DFT results

With r2SCAN+rVV10, we obtain for a free-standing HfO$_2$ slab (parent phase: polar orthorhombic Pca21, orientation: (111), cation layers: 6) (polar axis c, 1 × (OH⁻ on +P face, H⁺ on −P face) per 45 Å² cell, 2 Gd on Hf sites and 1 O vacancy per cell, dopants in the outermost cation plane on the positive side) (remark: not checked against measurements; includes a lasting rearrangement of the host) a solution energy (taking up bixbyite Gd2O3 and giving off monoclinic HfO2) of -1.005 eV per Gd.